Simulation summary

Calculations on HfZr3Pt4Pd8 [I4/mmm] with GAM yield a near-Fermi-level density of states (DOS, window half-width ≈ 0.4 eV) of 0.700 states/eV per atom.